Calculated properties

According to PBEsol, Mn substituting for Co at the coincidence interface of Si-terminated CoSi2(111) with Ru(0001) (one solute atom per 0.86 nm², matched at 7:13 surface cells, rotated by 5.2°, Ru strained by 2% and 2%) (remark: not checked against measurements; an idealized interface, with no sites tried inside the Ru) has an energy of the solute at its most stable segregation site minus that on a substitutional site in bulk CoSi2 of -0.85 eV.

According to r2SCAN, Cu substituting for Co at the coincidence interface of Si-terminated CoSi2(111) with N-terminated wurtzite AlN(000-1) (substitutional at the Co site under greatest compression, 1.10 nm² per solute, 9:13 supercell matching, rotation 13.9°, in-plane strain in AlN of 0.7% and 0.7%) (remark: not checked against measurements; an idealized interface, with no sites tried inside the AlN) has a segregation energy E_seg (zero: solute substituting in bulk CoSi2, negative: bound) of 0.33 eV.